PdAl2 (space group Pnma), Ga substituting for Al (10-fold site), 1 in 16 by rev-vdW-DF2 (remark: doubtful: it includes the strain energy of another functional's geometry) -> energy of substitution 0.10 eV
Ca4O3F2 (space group C2/m, monoclinic), substitutional nitrogen impurity at the oxygen site (N_O) (6-fold site), sublattice concentration 1/9 by r2SCAN+D3(BJ)-ATM -> energy of substitution 5.57 eV
ZnTiSiO5 (space group Cc), Cd substituting for Zn, 1 in 4 by GAM (remark: doubtful: it includes the strain energy of another functional's geometry) -> energy of substitution 0.60 eV
tin platinum sulfide SnPt4S10 (space group P-1, triclinic), substitutional rhodium impurity at the platinum site (Rh_Pt) (site 2 of 2), sublattice concentration 1/8 by rVV10 -> energy of substitution 0.08 eV
intermetallic Mg2Ga (space group P-62m, hexagonal), substitutional aluminum impurity at the magnesium site (Al_Mg) (next to 6 Ga and 6 Mg), sublattice concentration 1/24 by PBEsol -> energy of substitution 0.24 eV
CuAlSTe (space group I212121, orthorhombic), substitutional nitrogen impurity at the sulfur site (N_S), sublattice concentration 1/8 by PBEsol -> energy of substitution 1.36 eV
scandium gallium oxide Sc9Ga3O2 (space group P-3m1, trigonal), substitutional aluminum impurity at the gallium site (Al_Ga) (site 2 of 2), sublattice concentration 1/6 by r2SCAN -> energy of substitution 0.35 eV
scandium silver vanadium oxide ScAgV2O7 (space group C2, monoclinic), substitutional niobium impurity at the vanadium site (Nb_V), sublattice concentration 1/6 by PBEsol -> energy of substitution -0.61 eV
intermetallic Hf5In3 (space group P63/mcm, hexagonal), substitutional tantalum impurity at the hafnium site (Ta_Hf) (8-fold site), sublattice concentration 1/20 by BLYP (remark: doubtful: it includes the strain energy of another functional's geometry) -> energy of substitution 0.40 eV
La8Rh5Co (space group I-4), Pd substituting for Rh (site 1 of 2), 1 in 10 by r2SCAN -> energy of substitution -0.19 eV
intermetallic Sc4Co3Ga (space group P4/mmm, tetragonal), substitutional zinc impurity at the gallium site (Zn_Ga), sublattice concentration 1/4 by r2SCAN (remark: doubtful) -> energy of substitution 0.59 eV
TiSi3C4 (space group Amm2, orthorhombic), substitutional niobium impurity at the titanium site (Nb_Ti), sublattice concentration 1/6 by PBEsol -> energy of substitution 1.47 eV